Crystal; Space group; Theory; Remark; Result
orthorhombic LiSiON; #29; DD-r²SCANH; -; offset of the lowest direct gap above the band gap computed with DD-r²SCANH 0.03 eV
trigonal BiF (bismuth monofluoride); #164; a learned potential, harmonic, on a structure that the potential relaxed and DFT didn't; -; "lowest Γ-point optical phonon frequency from a machine-learned potential (negative if imaginary) -99 cm⁻¹; highest Γ-point phonon frequency without LO-TO splitting (machine-learning potential) 450 cm⁻¹; lowest phonon frequency at cell-doubling wavevectors from a machine-learning potential (negative if imaginary) -99 cm⁻¹; wavenumber of the largest imaginary mode from a machine-learned force field (written as negative, 0 if absent) -99 cm⁻¹; maximum phonon frequency (machine-learning potential) 458 cm⁻¹"
LaHgAlSe4; Ama2; DD-r²SCANH with spin-orbit coupling; -; offset of the lowest direct gap above the band gap computed with DD-r²SCANH 0.41 eV
tetragonal Nb5Ga3; #140; r²SCAN, for the best-conducting or the mean polarisation; above a zero of ε1 at 1.99 eV that is too damped to count; Epl of the lowest plasmon mode (best-conducting or average polarization) 20.15 eV
orthorhombic Sr3Al2Si2; #71; phonons alone in PBEsol, at 300 K; -; 300 K mean free path of conduction electrons 8.8 nm
trigonal ThMg2C2; #164; a fit to the RPA's screening (on r²SCAN's bands); -; reciprocal screening length 1.33 Å⁻¹
orthorhombic AlTh2SiN5; #46; r2SCAN; without LO-TO splitting; highest optical phonon frequency at Γ 1016 cm⁻¹
rhombohedral AgBiS2 (silver bismuth disulfide); #166; r²SCAN+rVV10; without LO-TO splitting; highest optical phonon frequency at Γ 258 cm⁻¹
monoclinic Ba3CaMoO7; #11; r²SCAN with independent particles and HSE06's gap, at long wavelengths; -; "zero-frequency birefringence at the independent-particle level 0.026; static refractive index in the independent-particle approximation 2.10"
HgTi2Si2N5; P-3m1; r²SCAN+rVV10; -; "width of the hyperbolic energy window 0.49 eV; chroma √(a*² + b*²) 27; color coordinate L* 71; colour coordinate a* 1; yellowness (b*) 26; minimum principal-axis plasma energy ħω_p,min 0.27 eV"
orthorhombic GaO (gallium monoxide); #36; r²SCAN+rVV10; -; atomic volume 15.2 Å^3/atom
orthorhombic Sr2PbSe3; #71; HSE06; -; "calculated lowest direct bandgap 2.61 eV; calculated Eg^SOC 2.10 eV"